Simulation summary

RhPdGa (I4mm), neutral palladium antisite on the gallium site (PdGa), vs. pure elements, 27 atoms/cell by BEEF-vdW (remark: doubtful: it includes the strain energy of another functional's geometry) -> ΔE_f 1.75 eV
ScFe4Si2 (P42/mnm), neutral Si vacancy, 28-atom cell, from the pure elements by DFT (PBEsol) -> ΔE_f 3.55 eV